Crystal  Space group  System  Functional  Result
MgVI4  P2/m  -  rev-vdW-DF2  incompressibility 20 GPa
monoclinic NbSn<sub>3</sub>S<sub>2</sub>Se<sub>6</sub>  P2/m, No. 10  -1.5% uniaxial strain parallel to [001]  r2SCAN+rVV10  d<sub>max</sub> from S to its first coordination shell 2.598 Å; average lateral strain 0.461 %